Computed values

Calculations on tetragonal La2Pd2Cd (101) [P4/mbm] (slab thickness = 3.5 Å) with r²SCAN+rVV10 (remark: doubtful) yield a N(E) within ~0.2 eV of EF of 0.704 states/eV per atom.

Calculations on a 2D slab of rhombohedral NbSSe [R3m] (1 layer thick) with PBE+D2 yield a N(E) within ~0.2 eV of EF of 0.903 states/eV per atom.

With DFT (LDA), we obtain for the (10-10) surface of Ni2Ge [P63/mmc] (6.9 Å film) a N(E) within ~0.2 eV of EF of 0.712 states/eV per atom.

Calculations on a 2D slab of monoclinic TiPtSe2Te2 [Cm] (1 layer thick) with DFT (LDA) yield a N(E) within ~0.2 eV of EF of 0.210 states/eV per atom.

With DFT (r2SCAN), we obtain for face-centered cubic Rh (111) (slab thickness = 4.4 Å) (remark: doubtful) a N(E) within ~0.2 eV of EF of 1.752 states/eV per atom.

With DFT-PBEsol, we obtain for the (001) surface of MoFe2B4 [Immm] (6.3 Å film) a N(E) within ~0.2 eV of EF of 0.569 states/eV per atom, a DOS spin polarization near EF of -32.32 % and a largest local spin magnetic moment μ_spin of 1.522 μB.

Calculations on cubic VFeCoAl (110) [F-43m] (slab thickness = 7.9 Å) with DFT (LDA) yield a N(E) within ~0.2 eV of EF of 0.792 states/eV per atom and a largest local spin magnetic moment μ_spin of 0.002 μB.

With DFT (LDA), we obtain for rhombohedral Si2CGe (11-20) [R3m] (slab thickness = 6.7 Å) a N(E) within ~0.2 eV of EF of 0.315 states/eV per atom.

With DFT-PBEsol, we obtain for orthorhombic LiFe2ZnAs2 (110) [Pmma] (slab thickness = 3.8 Å) (remark: doubtful) a N(E) within ~0.2 eV of EF of 1.061 states/eV per atom.

With DFT-PBEsol, we obtain for cubic PtNiSi (110) [F-43m] (slab thickness = 9.7 Å) a N(E) within ~0.2 eV of EF of 0.421 states/eV per atom.

Calculations on orthorhombic TiSi [Cmmm] with DFT (LDA) yield a N(E) within ~0.2 eV of EF of 0.588 states/eV per atom and a Fermi-surface average of vF of 4.332 10⁵ m/s.

With DFT-PBEsol, we obtain for a (100) film of LaCuAl3 (about 8 Å thick) a N(E) within ~0.2 eV of EF of 0.631 states/eV per atom.

Calculations on orthorhombic HfZrTiN3 [Imm2] with DFT-PBEsol yield a N(E) within ~0.2 eV of EF of 0.374 states/eV per atom.

With DFT (LDA), we obtain for trigonal SrInAl2Sb (11-20) [P3m1] (slab thickness = 6.8 Å) (remark: doubtful) a N(E) within ~0.2 eV of EF of 0.489 states/eV per atom.

With PBE+D3(BJ), we obtain for a 2D slab of tetragonal CuSnO2 [P4mm] (1 layer thick) a N(E) within ~0.2 eV of EF of 0.239 states/eV per atom.

With DFT (LDA), we obtain for half-Heusler LuPtBi (110) (slab thickness = 4.6 Å) (remark: doubtful) a N(E) within ~0.2 eV of EF of 0.202 states/eV per atom.

With DFT-PBEsol, we obtain for orthorhombic ordered NiGe0.5Si0.5 [Pmm2] a N(E) within ~0.2 eV of EF of 0.323 states/eV per atom and a Fermi-surface average of vF of 5.717 10⁵ m/s.

With DFT (LDA), we obtain for tetragonal W2Mo (001) [I4/mmm] (slab thickness = 14.2 Å) a N(E) within ~0.2 eV of EF of 0.823 states/eV per atom.

Calculations on hcp Ag (0001) [P6_3/mmc] (slab thickness = 11.8 Å) with DFT-PBEsol yield a N(E) within ~0.2 eV of EF of 0.295 states/eV per atom.

Calculations on FeB-type ZrSi with DFT (LDA) yield a N(E) within ~0.2 eV of EF of 0.262 states/eV per atom.

With DFT (LDA), we obtain for a 2D slab of trigonal Ti3SnSe8 [P-3m1] (2 layers thick) (remark: doubtful) a N(E) within ~0.2 eV of EF of 0.248 states/eV per atom.

Calculations on orthorhombic Ir5CoAl6 (010) [Cmmm] (slab thickness = 6.4 Å) with DFT (LDA) yield a N(E) within ~0.2 eV of EF of 0.621 states/eV per atom and a largest local spin magnetic moment μ_spin of 0.004 μB.

With DFT-PBE, we obtain for tetragonal HfBiZn (110) [P4/mmm] (slab thickness = 4.6 Å) (remark: doubtful: the cells may differ in a second way, such as a distortion that only some of them made, so their differences needn't come from the stated change) a N(E) within ~0.2 eV of EF of 0.369 states/eV per atom.

Calculations on L21 TiAlRu2 with DFT-PBE yield a N(E) within ~0.2 eV of EF of 0.878 states/eV per atom and a Fermi-surface average of vF of 3.373 10⁵ m/s.